First-principles data

At the r²SCAN level, TiSi2 in Fddd (C54 structure, axes b < a < c, in tension along [010], other stresses relaxed) shows a shortest Ti-Si distance (among the unstrained crystal's neighbours, at the highest stress) of 2.59 Å, a longest Ti-Si distance (among the unstrained crystal's neighbours, at the highest stress) of 3.19 Å, a shortest Si-Si distance (among the unstrained crystal's neighbours, at the highest stress) of 2.61 Å and a longest Si-Si distance (among the unstrained crystal's neighbours, at the highest stress) of 3.16 Å.